DFT results

At the r2SCAN+SOC level, a neutral Sc monovacancy (14-fold site) in Sc5Sn2Sb (I4/mcm) (pure-element reservoirs, 32-atom supercell) (remark: doubtful: it includes the strain energy of another functional's geometry) shows a formation enthalpy of 1.53 eV.